1. ordered In0.25Ga0.75Te0.75S0.25 (P3m1, No. 156): rVV10 formation energy -0.39 eV/atom